Task: estimate the WC result for the (010) LiCoF4 surface (space group P2_1/c, No. 14) (film 9.6 angstroms in thickness) (remark: not the ground state).
Answer: largest spin moment on one atom 3.060 μB